DFT results

NbBiSr2O6 (space group P4/mmm); MACE-MPA-0 (machine-learned potential) (remark: without LO-TO splitting); highest optical phonon frequency at Γ: 681 cm^-1
Hg3Ta (space group Pm-3m); PBE (remark: without LO-TO splitting); highest optical phonon frequency at Γ: 124 cm^-1
Si3P4 (space group P31c); PBE; harmonic mean of the directional hole effective masses: 1.462 mₑ
ordered InGa0.5Al0.5O3 (space group Cm), ε_biax = -2% in the (001) plane; r²SCAN; distance from indium to the furthest atom in its first coordination sphere: 2.352 Å; perpendicular strain ε⊥ along the (001) normal: 1.809 %